Simulation summary

bare TiN(100), reaction [C8H17O3P]H* + MoCl5 → [C8H17O3P]MoCl4* + HCl at a full inhibitor layer of octylphosphonic acid (bound by OctPO3H2 → PC8H18O3* + ½ H2; 5.0 per nm²), 1.78 nm² cell / r2SCAN+rVV10 (remark: not checked against measurements) / reaction energy to the adsorbed products, relative to the separated reactants -1.58 eV / ΔE$_{rxn}$ (separated reactants → separated products) -0.94 eV
Pt(111) (clean surface), reaction C6H17N2Si* → CH2* + C5H15N2Si* at a full inhibitor layer of bis(dimethylamino)dimethylsilane (bound by SiMe2(NMe2)2 → SiC6H17N2* + ½ H2; 1.2 per nm²), lateral cell area: 1.67 nm² / rev-vdW-DF2//r2SCAN+rVV10 (remark: r2SCAN+rVV10 missed its lab check on layers' densities and losses; the products may lie far above their lowest places) / ΔE$_{rxn}$ (adsorbed products) 0.03 eV
OH-terminated amorphous HfO$_2$ (6.7 OH nm⁻²), reaction [C6H5FN]* + HfCl4 → Cl* + [C6H5FN]HfCl3 at a full inhibitor layer of FC6H4NH2 (bound by FC6H4NH2 + OH* → C6H5NF* + H2O; 3.3 per nm²), less one molecule per cell,, lateral cell area: 1.19 nm² / HSE06-D3(BJ)//r2SCAN+rVV10 (remark: not checked against measurements; in the adsorbed product the ligand only bridges to the surface; one patch of a glass that a learned potential made) / reaction energy to the adsorbed products, relative to the separated reactants -1.80 eV
amorphous Al2O3 with 7.2 OH per nm², reaction [C7H5O2]* + MoCl5 → Cl* + [C7H5O2]MoCl4* at a full inhibitor layer of benzoic acid (bound by PhCOOH + OH* → C7H5O2* + H2O; 4.5 per nm²), less one molecule per cell,, 1.11 nm² cell / optB88-vdW//r2SCAN+rVV10 (remark: not checked against measurements; a chelated product may be lower; a product has no bond to the surface, and might desorb; one patch of a glass that a learned potential made; other bonds change too; the slab has a lower form) / reaction energy to the adsorbed products, relative to the separated reactants 0.02 eV
Cu(100), with half a layer of Cl in fourfold hollows (c(2×2)), reaction Mo(CO)6 → Mo(CO)5* + CO* (and then CO leaves to the gas), 1.01 nm² cell / rev-vdW-DF2//r2SCAN+rVV10 (remark: not checked against measurements) / reaction energy to the adsorbed products, relative to the separated reactants 0.61 eV / ΔE$_{rxn}$ (separated reactants → separated products) 0.76 eV / E$_{des}$ of the gaseous product 0.15 eV
amorphous SiO2 with 4.1 OH per nm², reaction O-H* + Mo(MeCp)(CO)2(NO) → O-Mo(CO)2(NO)* + MeCpH (Mo(MeCp)(CO)2(NO) = dicarbonyl(methylcyclopentadienyl)(nitrosyl)molybdenum) at a full inhibitor layer of bis(dimethylamino)dimethylsilane (bound by SiMe2(NMe2)2 + H* → SiC4H12N* + C2H7N; 2.1 per nm²), 1.45 nm² cell / HSE06-D3(BJ)//r2SCAN+rVV10 (remark: not checked against measurements; one patch of a glass that a learned potential made; the slab has a lower form) / reaction energy to the adsorbed products, relative to the separated reactants 0.13 eV / ΔE$_{rxn}$ (separated reactants → separated products) 0.73 eV
amorphous Si$_3$N$_4$, surface groups: 4.3 NH$_2$/nm² + 4.3 NH/nm², reaction N-H* + Hf(NMe2)4 → N-Hf(NMe2)3* + HNMe2 (Hf(NMe2)4 = tetrakis(dimethylamido)hafnium) at a full inhibitor layer of 1,2-ethanedithiol (bound by ethanedithiol + NH2* → C2H5S2* + NH3; 3.4 per nm²), lateral cell area: 1.16 nm² / optB88-vdW//r2SCAN+rVV10 (remark: not checked against measurements; its edge-sharing tetrahedra may be unusually reactive; one patch of a glass that a learned potential made; the reference layer relaxed to a lower form; the slab has a lower form) / reaction energy to the adsorbed products, relative to the separated reactants 0.83 eV
Co(0001) (clean surface), reaction Ru(chd)(CO)3 → Ru(CO)3* + chd* (Ru(chd)(CO)3 = tricarbonyl(1,3-cyclohexadiene)ruthenium), lateral cell area: 0.84 nm² / optB88-vdW//r2SCAN+rVV10 (remark: not checked against measurements) / annealed-surface reaction energy, separated reactants to adsorbed products -2.55 eV
bare TaN(100), cubic phase, distorted, reaction BuSH → SH* + C4H9* (BuSH = butanethiol), lateral cell area: 1.54 nm² / r2SCAN+rVV10 (remark: not checked against measurements; a structure isn't fully relaxed; the ideal slab's distortion is peculiar to this cell) / annealed-surface reaction energy, separated reactants to adsorbed products -3.07 eV
amorphous MoO$_3$ with 4.1 OH/nm² (model of the native oxide on Mo), reaction Ru(EtCp)2 → C14H17Ru* + H* (by C-H scission, and then H2O leaves to the gas; Ru(EtCp)2 = bis(ethylcyclopentadienyl)ruthenium) at a full inhibitor layer of 3-hexyne (bound by hexyne + H* → C6H11*; 2.7 per nm²), less one molecule per cell,, lateral cell area: 1.46 nm² / r2SCAN+rVV10 (remark: not checked against measurements; one patch of a glass that a learned potential made) / reaction energy to the adsorbed products, relative to the separated reactants -0.39 eV / ΔE$_{rxn}$ (separated reactants → separated products) 0.48 eV
Ru(0001) (clean surface), reaction TiI4 → TiI3* + I* at a full inhibitor layer of aniline (bound by aniline → C6H6N* + ½ H2; 1.9 per nm²), lateral cell area: 1.57 nm² / optB88-vdW//r2SCAN+rVV10 (remark: not checked against measurements; other bonds change too; the inhibitors move aside, over an unknown barrier) / reaction energy to the adsorbed products, relative to the separated reactants -4.25 eV
model Ru native oxide: disordered RuO$_2$ overlayer on Ru(0001), 3.8 OH per nm², reaction C4H9S* + H2 → BuSH + H* at a full inhibitor layer of butanethiol (bound by BuSH + OH* → C4H9S* + H2O; 3.8 per nm²), lateral cell area: 1.57 nm² / rev-vdW-DF2//r2SCAN+rVV10 (remark: r2SCAN+rVV10 missed its lab check on layers' densities and losses; its electronic state is in doubt; one patch of a glass that a learned potential made; other bonds change too) / ΔE$_{rxn}$ (separated reactants → separated products) 1.67 eV
product state of O-H* + Ru(EtCp)(NC4H4) → O-Ru(EtCp)* + pyrrole on a-TiO$_2$ at 4.1 OH nm⁻², reaction Ru(EtCp)* + H2 → RuH(EtCp)* + H* (with that H on an atom that held the fragment), lateral cell area: 1.46 nm² / optB88-vdW//r2SCAN+rVV10 (remark: not checked against measurements; one patch of a glass that a learned potential made; the path runs on past a lower product) / reaction energy to the adsorbed products, relative to the separated reactants 0.91 eV
bare Mo(110), reaction MoO2Cl2 → MoOCl2* + O* at a full inhibitor layer of 1-octanethiol (bound by OctSH → C8H17S* + ½ H2; 5.9 per nm²), less one molecule per cell,, 1.54 nm² cell / r2SCAN+rVV10 (remark: not checked against measurements; the inhibitors move aside, over an unknown barrier; the reference layer relaxed to a lower form) / reaction energy to the adsorbed products, relative to the separated reactants -3.98 eV
Cu2O(100) with 5.6 bridging OH per nm² (a model of copper's native oxide), carrying the product of O-H* + Mo(NMe2)4 → O-Mo(NMe2)3* + HNMe2, reaction Mo(NMe2)3* + H2 → MoH(NMe2)2* + HNMe2, 1.43 nm² cell / HSE06-D3(BJ)//r2SCAN+rVV10 (remark: not checked against measurements; a structure isn't fully relaxed) / ΔE$_{rxn}$ (separated reactants → separated products) 0.79 eV / E$_{des}$ of the gaseous product 0.86 eV
native oxide of tungsten, modeled as amorphous WO$_3$ with 4.1 OH per nm², reaction [C4H9O3P]H* + Hf(NMe2)4 → [C4H9O3P]Hf(NMe2)3* + HNMe2 (Hf(NMe2)4 = tetrakis(dimethylamido)hafnium) at a full inhibitor layer of butylphosphonic acid (bound by BuPO3H2 + OH* → PC4H10O3* + H2O; 1.4 per nm²), lateral cell area: 1.46 nm² / r2SCAN+rVV10 (remark: not checked against measurements; may be too low, as electrons probably enter the slab's coarsely sampled conduction band; one patch of a glass that a learned potential made) / reaction energy to the adsorbed products, relative to the separated reactants -2.22 eV / ΔE$_{rxn}$ (separated reactants → separated products) -1.49 eV